Q: What does PBEsol give for a Pb(Ge) center in hexagonal Hf₃Ti₂Ge₃ (P6₃/mcm, No. 193) (1 in 12)?
A: The electronic DOS in a window of about ±0.4 eV centered on the Fermi energy is 0.579 states/eV per atom.

Task: estimate the HSE06 result for cubic HoPtSb (F-43m, No. 216).
Answer: electronic DOS in a window of about ±0.4 eV centered on the Fermi energy 1.403 states/eV per atom, spin polarization near the Fermi level -76.27 % and maximum atom-resolved spin moment 3.558 μB

Q: What does PBEsol give for a neutral Co(Al) center in tetragonal FeCoAl₂ (P4/mmm, No. 123) (under +2.25% of biaxial strain in the (001) plane, 32-atom cell)?
A: The electronic DOS in a window of about ±0.4 eV centered on the Fermi energy is 0.855 states/eV per atom, the spin polarization near the Fermi level is -31.64 %, the total magnetic moment per cell is 6.805 μB and the maximum atom-resolved spin moment is 1.815 μB.

Task: estimate the PBEsol result for a neutral Au vacancy (10-fold site) in Au7AgGa2Sb2 (I4/mmm) (24-atom cell).
Answer: electronic DOS in a window of about ±0.4 eV centered on the Fermi energy 0.387 states/eV per atom

Task: estimate the TM result for a W(Hf) center in hexagonal ScHfPd₄Ga₂ (P-6m2, No. 187) (1 in 4).
Answer: electronic DOS in a window of about ±0.4 eV centered on the Fermi energy 0.551 states/eV per atom

Q: What does HISS give for Cu4AuSn (C2)?
A: The electronic DOS in a window of about ±0.4 eV centered on the Fermi energy is 0.204 states/eV per atom.

Q: What does PBEsol give for an Y(Pu) center in cubic PuTe (Fm-3m, No. 225) (1 in 16)?
A: The electronic DOS in a window of about ±0.4 eV centered on the Fermi energy is 3.243 states/eV per atom, the spin polarization near the Fermi level is 91.97 %, the total magnetic moment per cell is 87.58 μB and the maximum atom-resolved spin moment is 5.250 μB.

Q: What does SCAN+rVV10 give for a neutral Pt(Rh) center in trigonal Mg₃RhPt₂In₃ (P31m, No. 157) (54-atom cell)?
A: The electronic DOS in a window of about ±0.4 eV centered on the Fermi energy is 0.410 states/eV per atom.